Within ωB97X-D3(BJ), the gas-phase protolysis Pt(MeCp)(CH3)3 + CH3C(O)OH → Pt(CH3C(O)O)(MeCp)(CH3)2 + CH4 is found to have a d(Pt–O) of the new bond in the first product of 2.04 Å, a MBO of the newly formed Pt–O bond in product 1 of 0.65, a q_Pt (Hirshfeld, product 1) of 0.55 e, a H-C distance (new bond, second product) of 1.10 Å and a Mayer bond index for the H-C bond formed in the second product of 1.00.